DFT results

Zr2Pd9Ge (P4/mmm), neutral Zr-on-Pd antisite (site 4 of 4), 24-atom cell, from the pure elements by DFT-r2SCAN => defect formation energy 0.3 eV
SrPd3Si (#129), neutral palladium vacancy (V_Pd) (9-fold site), relative to the pure elements, supercell of 40 atoms by DFT-HSE06 (remark: doubtful: it includes the strain energy of another functional's geometry) => defect formation energy 1.5 eV
YAgPd6O8 (Pm-3), neutral H interstitial, 32-atom cell, from the pure elements by DFT-PBEsol => defect formation energy 0.5 eV
TiMoAlN (#164), neutral titanium-on-molybdenum antisite (Ti_Mo), relative to the pure elements, supercell of 32 atoms by SevenNet-l3i5 (machine-learned potential) => defect formation energy -2.1 eV